Simulation summary

calcium chloride (CaCl$_2$) (space group Fm$\bar{3}$m, No. 225), (111) facet, film 15.3 angstroms in thickness by HSE06@PBE -> calculated smallest direct gap 6.660 eV [measured: bulk CaCl2 (Pnnm): band gap 10.5 eV (single crystal, XPS and quantum yield)]
ScCdInO$_4$ (scandium cadmium indium oxide) (space group R3m, No. 160), (11$\bar{2}$0) facet, film 3.4 angstroms in thickness by r²SCAN -> ionization energy 6.23 eV